Calculated properties

Ni6GeTe2 (I4mm), (100) surface, 7.4 Å film by PBEsol → E_vac − E_F 4.63 eV